Calculated properties

r²SCAN+rVV10 gives initially bare diamond(100), with symmetric dimers (2×1), after adsorbing 1.0 O per nm² (1.01 nm² cell) (remark: from a provisional projection; r2SCAN+rVV10's magnetism here may be an artefact) an average ICOHP of the O-C bonds for added O coordinated to 2 C of -10.51 eV and an ICOBI bond index of the O–C bonds, averaged over added O with C coordination number 2 of 0.94.